compound	case	functional	clamped-ion piezoelectric constant e33 [C/m²]	ion-relaxation contribution to e33 [C/m²]	clamped-ion elastic stiffness constant c33 [GPa]
wurtzite AlN with Y on 16.7% of the cation sites	stress-free, one quasi-random Al40Y8N48 cell, single domain	r2SCAN+rVV10	-0.50	2.29	408
polar orthorhombic (Pca21) ZrO2 with Zn on 3.12% of the cation sites and W on 3.12% of the cation sites	stress-free, one quasi-random Zr30ZnWO64 cell, single domain, axis 1 the long one and 3 along the polarization as counted from fluorite	r2SCAN+rVV10	0.65	-2.46	425
wurtzite Zn0.67Mg0.33O with Ga on 12.5% of the cation sites and compensating vacancies on 6.25% of the cation sites	stress-free, one quasi-random Zn23Mg16Ga6O48 cell, single domain	r2SCAN+rVV10	-0.36	2.18	282
Ti-substituted Pca2₁ ZrO2, 6.25% of cation sites	(111) film at -2% biaxial strain, one quasi-random Zr30Ti2O64 cell, single domain, axis 1 the long one and 3 along the polarization as counted from fluorite	r2SCAN+rVV10	0.67	-2.95	441